Simulation summary

r2SCAN meta-GGA gives the Σ11 CSL symmetric tilt boundary in fcc Rh (GB plane (332), rotation axis [1-10]) a shortest Rh-Rh distance of 2.46 Å.